Calculated properties

CH2C(N)CO* on Cu(111) by rev-vdW-DF2 => minimum bond length from adsorbed-species nitrogen to surface copper 1.92 Å, minimum bond length from adsorbed-species carbon to surface copper 2.03 Å, adsorbate C–H bond length 1.09 Å, largest C-C bond length inside the adsorbate 1.56 Å, adsorbate C–N bond length 1.37 Å, adsorbate C–O bond length 1.20 Å
gas-phase reaction AlCl2(NMe2) → AlCl2 + NMe2 by r2SCAN-D4//PBE0-D3(BJ) (remark: not checked against measurements) => bond dissociation energy at 298 K (as an enthalpy) 359.4 kJ/mol
gaseous TaCl4, name: tantalum tetrachloride by binary-encounter-Bethe (BEB) theory on Hartree-Fock orbitals with an ωB97M-V threshold (remark: not checked against measurements; Hartree-Fock's electronic state may differ from DFT's) => total ionization cross section at an incident electron energy of 50 eV 14.8 Å², total ionization cross section at an incident electron energy of 70 eV 15.6 Å², total ionization cross section at an incident electron energy of 100 eV 15.1 Å², total ionization cross section at an incident electron energy of 200 eV 11.9 Å², total ionization cross section at an incident electron energy of 500 eV 6.87 Å², total ionization cross section at an incident electron energy of 1000 eV 4.14 Å²
OH-terminated amorphous Al2O3 (7.2 OH nm⁻²), Mo(CO)6 adsorbed on a full inhibitor layer of (dimethylamino)trimethylsilane (bound by SiMe3(NMe2) + H* → SiC3H9* + C2H7N; 2.7 per nm²), 1.11 nm² supercell by HSE06-D3(BJ)//r2SCAN+rVV10 (remark: not checked against measurements; one patch of a glass that a learned potential made; the slab has a lower form) => non-dissociative adsorption energy (negative if bound) -0.71 eV
α-quartz SiO2(0001) with 9.7 geminal silanols per nm², etch step (*O)2SiCl2 + Cl2(g) → (*O)SiCl3 + *OCl (Cl2 breaking the Si-O back bond), 1.44 nm² cell by rev-vdW-DF2//r2SCAN+rVV10 (remark: not checked against measurements) => reactant adsorption energy (negative if bound) -0.26 eV, reaction energy ΔE_r (product relative to isolated reactants) 2.01 eV
tetragonal Al2 Mg1 (space group I4_1/amd), (111) surface orientation, [1-10] transport direction, no grain boundaries, purely diffuse surface scattering by r2SCAN + a Boltzmann size-effect model (remark: not checked against measurements; its bulk resistivity comes from a calculation that missed its lab check) => resistivity of a 5 nm wide square wire at 295 K 18.9 μΩ cm, resistivity of a 10 nm wide square wire at 295 K 12.3 μΩ cm, resistivity of a 20 nm wide square wire at 295 K 8.80 μΩ cm
CsCl-type RuAl Σ3 (112)[1-10] symmetric tilt boundary with Mo replacing Ru, areal solute density 1.15 atoms/nm² by DFT-PBEsol (remark: not checked against measurements) => most-stable-site segregation energy, bulk RuAl same-site reference, negative when bound -0.69 eV
monoclinic Ga1 In1 O4 Zn1 (space group P2/m), Zn-on-Ga antisite, Ga and Zn ordered in rows, charge 0, spin 1/2, about Cs symmetry, nucleus: O with 1 Ga at 1.94 Å and 3 In at 2.21 to 2.25 Å, 2.73 Å from the atom with the most spin by DD-PBE0 on HSE06 geometries => ¹⁷O isotropic hyperfine coupling constant -1.43 MHz, ¹⁷O anisotropic hfi parameter (A∥ − a)/2 -5.23 MHz, ¹⁷O nuclear quadrupole coupling e²Qq/h -1.74 MHz, net spin within the atom's Voronoi cell 0.027 electrons
Ag at the Σ13 (431)[-111] symmetric tilt grain boundary in bcc Mo, one solute atom per 1.01 nm² by DFT (r2SCAN) (remark: only its sign was checked against measurements) => solute-induced change in the work of separation per solute atom in the Rice-Wang model, lowest-energy site on either fracture surface (negative = embrittling) -1.58 eV, change in the Griffith work of interfacial separation due to the solute (most stable site on either fracture surface) -0.25 J m-2
beta-Si3N4 (space group P63/m), B on Si's site next to a vacancy of N, charge -1, spin 1/2, on the N site with 3 Si at a mean 1.73 Å, about Cs symmetry, nucleus: N with 3 Si at 1.73 to 1.74 Å, 4.3 Å from the atom with the most spin, mean of 2 alike by r2SCAN on HSE06 geometries (remark: this charge is never the stable one; in a test radical the isotropic part was over 25% off the all-electron value) => isotropic ¹⁴N hfcc 4.64 MHz, dipolar hyperfine coupling T of ¹⁴N (A∥ = A_iso + 2T) 0.19 MHz
a-InGaZnO (In:Ga:Zn = 1:2:1), O atom (bonded to 2 Ga and 1 Zn at 1.84 to 1.98 Å), quenched sample no. 2, free of defects by r2SCAN with semicore states (remark: such values missed their lab check; a learned potential made the glass) => ¹⁷O QCC (C_Q) 5.21 MHz
O-adsorbed γ-TiAl(110), Al-terminated, surface cell area 1.37 nm² by optB88-vdW//rev-vdW-DF2 (remark: not checked against measurements; the surface itself rearranges; lies above a mixture of thinner and denser layers in rev-vdW-DF2) => average formation energy per adsorbed species at 6.6 per square nanometre, relative to O2 in the gas phase -4.66 eV, average formation energy per adsorbed species at 8.8 per square nanometre, relative to O2 in the gas phase -4.69 eV, average formation energy per adsorbed species at 11.0 per square nanometre, relative to O2 in the gas phase -4.73 eV, average formation energy per adsorbed species at 13.1 per square nanometre, relative to O2 in the gas phase -4.76 eV, average formation energy per adsorbed species at 15.3 per square nanometre, relative to O2 in the gas phase -4.76 eV, average formation energy per adsorbed species at 17.5 per square nanometre, relative to O2 in the gas phase -4.77 eV
orthorhombic Si2 Ti1 (space group Fddd), randomly distributed Si_Ti substitutional defects, concentration 36% on the titanium sublattice, 11.9 per 100 sites overall by DFT-PBEsol (remark: the lattice partly rebuilt itself on relaxing; a cell changed shape, which a film might not allow; not fully relaxed) => shortest Ti–Ti distance 2.97 Å, closest Ti···Si contact 2.47 Å, shortest Si–Si distance 2.32 Å
gaseous SnFCl3, name: trichlorofluorotin by ωB97M-V//ωB97X-D3(BJ) (remark: not checked against measurements) => vertical IE 12.43 eV, adiabatic ionization potential 11.58 eV, EA (vertical) 1.23 eV, EA_adiab 2.49 eV, anion vertical electron detachment energy (VEDE) 3.62 eV
the gas-phase dissociative ionization e⁻ + InH(OtBu) → InH + OtBu⁺ (rearranged) + 2 e⁻ by PBE0-D3(BJ)//ωB97X-D3(BJ) (remark: not checked against measurements) => thermochemical onset at 0 K 7.78 eV
process NH2OH + Si(OH)(NH2)2(NHSiH3) → Si(OH)(NH2)2(ONH2) + SiH3(NH2) in the aqueous phase, 1 M in pure H2O, no dissociation, no explicit solvent waters by ωB97M-V/SMD//B3LYP-D4 (remark: checked against only a few measurements) => reaction free energy at 25 °C -26.4 kJ/mol, E_el(products) − E_el(reactants) -21.6 kJ/mol
intermediate 2 of the aqueous Si(OH)3-OSi(OH)3 + HF reaction (Si-O bond breaking, cluster model of SiO2), 3 further explicit waters, etchant at 1 mol/L, associative path; at this point: adduct by B3LYP-D4/C-PCM => Si-O bond distance (bond to the leaving group) 1.897 Å, d(Si–F) of the new bond 1.698 Å, angle between the newly formed bond and the leaving-group bond 180 degrees
F-modified Si(100) (1.7 F atoms/nm² added to the clean p(2×2) buckled-dimer surface), recoil ejection of F from the surface, outermost F atom with 1 F-Si bond to the surface, recoil along the outward surface normal, 1.18 nm² cell, 0 K by r2SCAN molecular dynamics (remark: this method missed its lab check on differences between elements' cohesive energies; from the kinematics of one elastic head-on hit from behind, so not a sputtering threshold) => He ion energy at which the maximum energy transfer equals the threshold recoil energy 11.6 eV, Ne ion energy at which the maximum energy transfer equals the threshold recoil energy 6.69 eV, Ar ion energy at which the maximum energy transfer equals the threshold recoil energy 7.65 eV, Kr ion energy at which the maximum energy transfer equals the threshold recoil energy 11.1 eV, Xe ion energy at which the maximum energy transfer equals the threshold recoil energy 15.1 eV, threshold electron energy for knock-on ejection 54.9 keV
cubic BAs, Ge on the As site, defects of charge -1 at 1 × 10²⁰ cm⁻³, no scattering by free electrons or holes by HSE06 (partly with r2SCAN force constants) + T-matrix and Boltzmann transport (remark: the same calculation in r2SCAN missed its lab check on dopants that give free carriers; the change in the bonds probably reaches beyond the atoms calculated) => lattice thermal conductivity reduction at 300 K 43 %, increase in inverse thermal conductivity at 300 K 0.47 m K/kW
non-crystalline In-Zn oxide of metal composition In:Zn = 1:2, In atom (bonded to 5 O; 2.75 Å from the defect) at interstitial H (charge -1; as a hydroxyl; nearest metals Zn at 2.3 Å, Zn at 2.4 Å, Zn at 2.5 Å, In at 2.8 Å and Zn at 3.0 Å) by LAK on r2SCAN geometries (remark: such values missed their lab check, which had only other elements; a learned potential made the glass; metals trap two of the electrons, and in HSE06 such forms are almost never as stable as charge +1) => ¹¹⁵In nuclear quadrupole coupling constant (C_Q) 80 MHz
a-InGaZnO (In:Ga:Zn = 2:2:1), O atom (bonded to 2 Ga and 2 Zn at 1.92 to 2.19 Å), quenched sample no. 4, free of defects by r2SCAN with semicore states (remark: such values missed their lab check; a learned potential made the glass) => ¹⁷O QCC (C_Q) -2.97 MHz
reaction Ru(C6H6)(chd)(g) + 1/3 Si3H8(g) → RuSi(s) + 2 C6H6(g) + 7/3 H2(g), chd: 1,3-cyclohexadiene by rev-vdW-DF2 (remark: this method missed its lab check, putting depositions too far uphill) => reaction energy from total electronic energies -2.48 eV, Gibbs free energy change at 200 °C for gaseous reactants and products each at 1 bar -4.50 eV, Gibbs free energy change at 300 °C for gaseous reactants and products each at 1 bar -4.86 eV, Gibbs free energy change at 400 °C for gaseous reactants and products each at 1 bar -5.22 eV
the aqueous equilibrium [Mn(H2O)6]²⁺ + CH2N5⁻ ⇌ [Mn(CH2N5)(H2O)5]⁺ + H2O, ligand, in any protonation state: 5-aminotetrazolate by ωB97M-V/C-PCM//B3LYP-D4 with no outer waters (remark: the same calculation in ωB97M-V/SMD missed its lab check) => log K for binding at 25 °C 5.7
interstitial F at the coincidence interface of Pnma NiSi(010) with two sheets of graphene, one solute atom per 1.13 nm², matched at 4:21 surface cells, rotated by 12.6°, graphene strained by 2.4% and 1% by r2SCAN+rVV10 (remark: not checked against measurements; an idealized interface, with no sites tried inside the graphene) => free-surface segregation energy from an interstitial site in bulk NiSi (negative if bound) (solute on the graphene fracture surface) -1.23 eV